Simulation summary

La3HfSiN3S4 in P6_3, no. 173 / a learned potential, on a structure that the potential relaxed and DFT didn't / volume after relaxation with a machine-learning interatomic potential instead of DFT: 19.50 Å^3/atom / MLFF formation energy E_form of the MLFF-optimised structure without DFT re-optimisation: -1.748 eV atom⁻¹ / MLIP energy above competing phases (MLIP-relaxed structure, no DFT relaxation): 354 meV atom⁻¹
Rb3YCl6 in C2/m, no. 12 / a learned potential, on a structure that the potential relaxed and DFT didn't / volume after relaxation with a machine-learning interatomic potential instead of DFT: 36.28 Å^3/atom / MLFF formation energy E_form of the MLFF-optimised structure without DFT re-optimisation: -2.398 eV atom⁻¹ / MLIP energy above competing phases (MLIP-relaxed structure, no DFT relaxation): 89 meV atom⁻¹
BeCr2S4 in Pnma, no. 62 / a learned potential, on a structure that the potential relaxed and DFT didn't / volume after relaxation with a machine-learning interatomic potential instead of DFT: 16.20 Å^3/atom / MLFF formation energy E_form of the MLFF-optimised structure without DFT re-optimisation: -1.004 eV atom⁻¹ / MLIP energy above competing phases (MLIP-relaxed structure, no DFT relaxation): 15 meV atom⁻¹
Ag3La3Mo20S46 in P1, no. 1 / a learned potential, on a structure that the potential relaxed and DFT didn't / volume after relaxation with a machine-learning interatomic potential instead of DFT: 18.54 Å^3/atom / MLFF formation energy E_form of the MLFF-optimised structure without DFT re-optimisation: -1.014 eV atom⁻¹ / MLIP energy above competing phases (MLIP-relaxed structure, no DFT relaxation): 46 meV atom⁻¹
Zr4PtSi4 in C2/m, no. 12 / a learned potential, on a structure that the potential relaxed and DFT didn't / volume after relaxation with a machine-learning interatomic potential instead of DFT: 16.97 Å^3/atom / MLFF formation energy E_form of the MLFF-optimised structure without DFT re-optimisation: -1.031 eV atom⁻¹ / MLIP energy above competing phases (MLIP-relaxed structure, no DFT relaxation): 10 meV atom⁻¹
LiC2N3 in P6_3cm, no. 185 / a learned potential, on a structure that the potential relaxed and DFT didn't / volume after relaxation with a machine-learning interatomic potential instead of DFT: 10.44 Å^3/atom / MLFF formation energy E_form of the MLFF-optimised structure without DFT re-optimisation: -0.153 eV atom⁻¹ / MLIP energy above competing phases (MLIP-relaxed structure, no DFT relaxation): 159 meV atom⁻¹
Ho5Ni3Be in Pnma, no. 62 / a learned potential, on a structure that the potential relaxed and DFT didn't / volume after relaxation with a machine-learning interatomic potential instead of DFT: 20.58 Å^3/atom / MLFF formation energy E_form of the MLFF-optimised structure without DFT re-optimisation: -0.266 eV atom⁻¹ / MLIP energy above competing phases (MLIP-relaxed structure, no DFT relaxation): 66 meV atom⁻¹
Li4Mn2Sn3O10 in Pmmm, no. 47 / a learned potential, on a structure that the potential relaxed and DFT didn't / volume after relaxation with a machine-learning interatomic potential instead of DFT: 10.57 Å^3/atom / MLFF formation energy E_form of the MLFF-optimised structure without DFT re-optimisation: -2.085 eV atom⁻¹ / MLIP energy above competing phases (MLIP-relaxed structure, no DFT relaxation): 46 meV atom⁻¹